Calculated properties

KSnH in P21/m / DFT (PBEsol) (remark: without LO-TO splitting) / maximum zone-center phonon frequency (no LO-TO splitting): 1462 cm^-1